With DFT (r2SCAN), we obtain for an O atom (bonded to 2 In, 1 Ga and 1 Zn; 3.62 Å from the defect) at an O vacancy holding two H (charge 0; as two H on metals; the missing O was bonded to 2 In, 1 Ga and 1 Zn; nearest metals In at 1.8 Å, Ga at 2.1 Å, Zn at 2.4 Å, In at 2.4 Å and In at 3.4 Å) in amorphous In-Ga-Zn oxide (In:Ga:Zn = 2:3:1) (remark: such values missed their lab check; a learned potential made the glass) a ¹⁷O quadrupolar coupling constant C_Q of 3.05 MHz and an asymmetry parameter of the nuclear quadrupole interaction of 0.25.

Calculations on the reaction Ni(iPr-amd)2* → Ni(CH3CH(CH3)NC(CH2)NCH(CH3)CH3)(iPr-amd)* + H* on Si-terminated NiSi2(111) (iPr-amd: N,N'-diisopropylacetamidinate) with harmonic transition-state theory on r2SCAN+rVV10//rev-vdW-DF2 (remark: the same calculation in rev-vdW-DF2 missed its lab check on barriers) yield a lg(k_fwd/s⁻¹) at 200 °C of -5.3, a lg(k_fwd/s⁻¹) at 300 °C of -2.1, a lg(k_fwd/s⁻¹) at 400 °C of 0.2, a common logarithm of the rate constant of the back reaction in s⁻¹ per site, at 300 °C and unit coverages of -8.0 and a log10 of the reaction probability per gas-surface collision at 300 °C of 0.0.

With HSE06 ΔSCF on r2SCAN geometries, we obtain for a Zn atom (neighbours O at 1.82, 1.87 and 1.99 Å; nearest metal Zn at 2.90 Å; 2.66 Å from the defect) at interstitial H (charge +1; as a hydroxyl; nearest metals Zn at 2.3 Å, In at 2.6 Å, Ga at 2.6 Å, Zn at 2.7 Å and In at 3.0 Å) in amorphous InGaZnO4 cooled from the melt at 270 K/ps (remark: not checked against measurements; a learned potential made the glass; without the cell's charged background, about 0.2 eV higher per unit of positive charge) a Zn 2p core-level binding energy shift relative to the Zn average in the defect-free film of 0.47 eV.

With PBEsol ΔSCF on HSE06 geometries, we obtain for a Si atom (bonded to 3 N at 1.87 to 1.97 Å; 0.0 Å from the defect's centre; 2.3 Å into the amorphous Si3N4 from the interface) at a Si dangling bond (backed by three N) (charge -1; 2.3 Å into the amorphous Si3N4 from the interface) in a stack of SiO2 on Si3N4 (model 2) (remark: atoms' shifts narrowly missed their lab check; one small model of the interface; the frozen core made Si's shifts 12% too large in test molecules) a Si 2p core-level shift with respect to the mean binding energy in the interior of a-Si3N4 without the defect of -1.72 eV, an initial-state term of the Si 2p XPS chemical shift, measured from the mean peak position within the amorphous Si3N4 layer of the model without the defect of -1.59 eV and a screening contribution to the Si 2p binding-energy shift with respect to the average inside the a-Si3N4 without the defect of -0.13 eV.

With PBEsol on r2SCAN geometries, we obtain for Li in solid solution in TiN (Fm-3m) (chemical-potential range limited by precipitation of the pure elements or by vacancies forming spontaneously, without other compounds as competing phases) (remark: not checked against measurements) an equilibrium E_a for interstitial diffusion from the ground-state site, Ti-rich of 5.25 eV and an equilibrium E_a for interstitial diffusion from the ground-state site, N-rich of 7.79 eV.

With ωB97M-V//ωB97X-D3(BJ), we obtain for gaseous SeCl(NMe2) (name: chloro(dimethylamido)selenium) (remark: not checked against measurements; spin-contaminated) a vertical detachment energy (VDE) of the anion as a loosely bound fragment complex of 4.14 eV.

Calculations on the gas-phase reaction GaH2F → GaH + HF with ωB97M-V//PBE0-D3(BJ) (remark: not checked against measurements) yield an enthalpy of reaction at 298 K of 152.8 kJ/mol, a Δ_rG (298 K, 1 bar) of 117 kJ/mol, a Δ_rG (500 K, 1 bar) of 92 kJ/mol and a Δ_rG (700 K, 1 bar) of 68 kJ/mol.

With r2SCAN+rVV10//rev-vdW-DF2, we obtain for Mo(C6H6)(NH3)* → Mo(C6H6)* + NH3* on the Mo/N-terminated β-Mo2N(001) surface (remark: the same calculation in rev-vdW-DF2 missed its lab check; close to its periodic image, so may depend on the cell's size) an activation energy (E_a) relative to the adsorbed reactant state of 0.73 eV.

Calculations on diffusion of the N_O-V_O complex in HfO2 (Pca21) (path: the lowest for long-range travel along one line, charge +1) with DFT (r2SCAN) (remark: a rival form or path lies close; not checked against measurements) yield an energy barrier to migration with the cell volume changed hydrostatically by -1.5% of 1.279 eV, an energy barrier to migration with the cell volume changed hydrostatically by +1.5% of 1.209 eV, a migration barrier E_m (ε_biaxial = -2%, (001) plane) of 1.767 eV, a migration barrier E_m (ε_biaxial = +2%, (001) plane) of 0.714 eV, a migration energy at -1% strain under uniaxial stress along [100] of 1.315 eV and a migration energy at +1% strain under uniaxial stress along [100] of 1.174 eV.

Calculations on an O atom (neighbours Zn at 1.97 Å (which has 4 O), Zn at 2.00 Å (4 O), Zn at 2.01 Å (4 O), Zn at 2.03 Å (4 O)) in amorphous InGaZnO_x (In/Ga/Zn molar ratio 1/1/2) (defect-free quenched configuration #3) with HSE06 ΔSCF on r2SCAN geometries (remark: not checked against measurements; a learned potential made the glass) yield an O 1s core-level binding energy shift relative to the O average in the defect-free film of -0.30 eV.

With r2SCAN+rVV10, we obtain for layered hexagonal phase of Al0.67Sc0.33N with an indium cation fraction of 8.33%, constrained to stay flat (fully relaxed Al28Sc16In4N48 supercell, one special quasi-random structure) a mean Bader net atomic charge on aluminum of 2.51 e, a mean Bader net atomic charge on scandium of 1.88 e, a mean Bader net atomic charge on indium of 1.60 e and a mean Bader net atomic charge on nitrogen of -2.22 e.

With TASK on r2SCAN geometries, we obtain for nitrogen-doped Si3Ge (P-4m2) with [N_Si] = 1.5×10²¹ cm⁻³ (4.17% of that sublattice) (ordered alloy, periodic array of neutral dopants, site beside 4 Si, at the undoped r2SCAN lattice, site symmetry m, no spin-orbit coupling) (remark: not checked against measurements) a theoretical E_g (undoped host) of 0.756 eV.

With RPA@PBEsol//r2SCAN+rVV10, we obtain for CF2 on the 2×1 Si(100) surface, each dimer half OH- and half H-terminated, with the OH ends all on one side of the row (non-dissociative adsorption, θ = 0.85 nm⁻²) (remark: not checked against measurements; at best metastable, as a reacted form is lower in r2SCAN+rVV10) an E_ad (negative values indicate attraction to the surface) of -0.22 eV.

With B2GP-PLYP-D3(BJ)//ωB97X-D3(BJ), we obtain for gaseous Co(SiCl3)⁻ (quartet, anion of: (trichlorosilyl)cobalt) (remark: the doublet is spin-contaminated, so the true gap may differ much; a ground state's spin is unsure) a relative electronic energy of the doublet state (quartet = 0) of 0.02 eV.

With ωB97M-V/SMD//B3LYP-D4, we obtain for the second intermediate in the aqueous cleavage of the Si-N bond of Si(NH2)2(OH)-N(SiH3)2 (a cluster model of silicon nitride) by HF with H3O⁺ (3 further explicit waters, etchant at 1 mol/L, its parts already together, associative path; at this point: adduct) a WBI of the Si–N bond to the leaving group of 0.71, an IAO atomic charge at the Si centre of 1.85 e, a net atomic charge of the leaving N from IAO population analysis of -1.35 e and a WBI(Si–F, new bond) of 0.59.

Calculations on Al/Ir-terminated IrAl(110): AlH2(N(CH3)3)* -> AlH2* + N(CH3)3* with harmonic transition-state theory on RPBE//rev-vdW-DF2 (remark: a bond is so stretched that an adsorbate may be little more than its pieces; only an estimate, as no saddle converged) yield a lg(k_fwd/s⁻¹) at 200 °C of 7.4, a lg(k_fwd/s⁻¹) at 300 °C of 8.6, a lg(k_fwd/s⁻¹) at 400 °C of 9.4 and a common logarithm of the rate constant of the back reaction in s⁻¹ per site, at 300 °C and unit coverages of 11.1.

Calculations on a Zn atom (bonded to 4 O; 3.67 Å from the defect) at an O vacancy (charge +2; the missing O was bonded to 2 In and 2 Zn; nearest metals In at 2.0 Å, In at 2.2 Å, Zn at 2.7 Å, Zn at 3.2 Å and Zn at 3.7 Å) in amorphous In-Ga-Zn oxide (In:Ga:Zn = 1:3:2) with DFT (r2SCAN) (remark: such values missed their lab check; a learned potential made the glass) yield a ⁶⁷Zn NQCC (C_Q) of 32.5 MHz and an asymmetry parameter of the nuclear quadrupole interaction of 0.27.

With r2SCAN+rVV10, we obtain for the reaction O-H* + HfCp2Me2 → O-Hf(C5H5)2Me* + CH4 (HfCp2Me2 = bis(cyclopentadienyl)dimethylhafnium) on amorphous SiO2 surface bearing 4.1 OH groups per nm² (A = 1.45 nm² per cell) (remark: this method missed its lab check on barriers; a lower path may exist; one patch of a glass that a learned potential made; the slab has a lower form) an energy barrier with respect to the adsorbed state of 0.46 eV and a transition-state energy relative to the separated reactants of -0.74 eV.

With RPBE//rev-vdW-DF2, we obtain for the reaction MoO2Cl2* + Si* → MoO2Cl* + SiCl* on Si-terminated hexagonal MoSi2(10-11) an activation energy E_a (reference: reactants adsorbed separately) of 1.05 eV.

Calculations on zinc blende AlN co-doped with 12.5% Mg and 12.5% Zr on the cation sites (fully relaxed Al36Mg6Zr6N48 supercell, one special quasi-random structure) with DFT (LDA) (remark: not checked against measurements) yield an a of 4.454 Å.

Calculations on the gas-phase reaction e + SrBr → Sr⁺ + Br + 2e with CCSD(T)//ωB97X-D3(BJ) (remark: not checked against measurements) yield a thermodynamic energy threshold E_thr at 0 K of 9.23 eV.

Calculations on an N atom (in H7NSi3; bonded to 3 Si, and to Si of the surface) of reacted trisilylamine (split into H7NSi3 (on Co and Si), H (on Co) and H (on Co and Si)) on adsorbate-free (111) surface of CoSi2 with Si/Co/Si as its top three atomic layers (surface coverage 0.91 nm⁻²) with r2SCAN ΔSCF on r2SCAN+rVV10 geometries (remark: its lab check passed, but had no case like this; other products may be lower) yield a binding energy of the N 1s photoemission line (zero at the Fermi level, calibrated using one measured line) of 397.97 eV.

Calculations on substitutional tellurium on the oxygen site in monoclinic ZrO2 (4-fold Zr-coordinated O site, mean distance 2.21 Å, total magnetic moment 0 μB for q = +6 and 1 μB for q = +5) with hybrid DFT (HSE06) (remark: it has rearranged away from the named sites; one charge is never the lowest (negative U); an unsure charge correction) yield a transition level (6+/5+) above E_v of 1.50 eV and a transition level (6+/5+) below E_c of 3.79 eV.

Calculations on 4H-SiC (P63mc) with B on 2.08% of the Si sites (1.0×10²¹ cm⁻³) (periodic array of neutral dopants, site beside 4 C (hexagonal), at the undoped r2SCAN lattice, site symmetry 3m) with DFT (r2SCAN) (remark: not checked against measurements; another form is close in energy, and other methods may prefer it) yield a lattice strain Δc/c₀ at zero stress of -0.177 %, a relative linear expansion perpendicular to c expected on cell optimization of -0.228 %, a linear lattice strain per unit dopant concentration of -2.10 Å3 and a theoretical band gap change due to dopant-induced lattice strain alone of -0.003 eV.